When AsCaSY (space group R3m, No. 160) is calculated with r2SCAN + spin-orbit coupling, the spin-orbit-induced spin splitting in the valence band is 0.00 meV, the CB spin splitting is 0.00 meV and the spin-splitting parameter α of the conduction band is 0.11 eV Å.

We ran HSE06 on C₁₀H₈Cl₂N₂S₂Si (space group P1̄, No. 2) and found that its calculated energy band gap is 3.46 eV.

We ran r2SCAN+rVV10 on BS₃Sn (space group P2₁/c, No. 14) and found that its distance to the convex hull is 114 meV per atom, its atomisation energy per atom is 4.20 eV/atom, its density is 3.58 g/cm³ and its formation energy with SOC is -0.395 eV/atom.

When Zr2FeCo3 (space group P63/mmc) is calculated with r2SCAN, the stiffness coefficient c11 is 235 GPa, the stiffness coefficient c12 is 108 GPa, the stiffness coefficient c13 is 104 GPa, the stiffness coefficient c33 is 265 GPa and the stiffness coefficient c44 is 43.4 GPa.

When F₆MgNa₂Ni (space group P2₁/c, No. 14) is calculated with r2SCAN+U, the electron effective mass along the b axis is 12 m_e and the electron effective mass along a is 22 m_e.

When In₂LaPt (space group Cmcm, No. 63) is calculated with r2SCAN, the bulk modulus is 85 GPa.

We ran r2SCAN on ThNi2H2 (space group P6/mmm) and found that its plasma frequency is 5.34 eV, its root-mean-square Fermi velocity is 5.21 ×10⁵ m/s, its resistivity–mean free path product (ρλ) is 9.67 ×10⁻¹⁶ Ω m², its lowest plasma frequency ω_p is 4.76 eV, its ω_p,max is 6.35 eV and its best-axis ρλ is 7.32 ×10⁻¹⁶ Ω m².

When Y2AsTe (space group P63/mmc) is calculated with r2SCAN+rVV10, the free-carrier plasma energy without interband screening is 3.48 eV, the minimum Drude plasma frequency over polarization directions is 1.31 eV, the first (lowest) plasmon energy is 16.04 eV, the opaque-surface solar absorptance α_sol is 62 %, the light transmittance τ_v of a 10 nm layer is 46 % and the hyperbolic bandwidth is 0.61 eV.